Computed values

## Al2AgGe2As5 (C2, #5)
r2SCAN results
net spin moment: 0.00 Bohr magnetons per atom

## HfMg4S6 (C2/m, #12)
r2SCAN results
G: 46 GPa
elastic modulus (E): 113 GPa

## (PH2F2)(BF4) (P1)
HSE06 results
calculated direct gap E_g^dir: 8.70 eV

## NbMg3NaAs4 (P-43m, #215)
r2SCAN results
mean atomic volume: 27.9 Å^3/atom

## ordered Cd0.5Zn0.5Sb1.5As0.5 (P41, #76), temperature: 600, bands: hse06, carriers: electrons, doping: 19
strained cells' levels (r2SCAN, without spin-orbit coupling) results
electron DP constant: 1.3 eV

## Al4PbBaO8 (Pm, #6), temperature: 300
HSE06 results
κ_L along c at 300 K (HSE06, phonon BTE): 2.00 W m-1 K-1

## Be2B2O5 (Cm, #8)
r2SCAN results
calculated direct gap E_g^dir: 7.29 eV

## CdSn3GeTe2Se3 (P3m1)
r2SCANh results
high-frequency dielectric constant ε_∞: 16.65
frequency of the lowest Γ-point optical mode: 23 cm-1
highest zone-centre vibrational frequency including the LO shift: 206 cm-1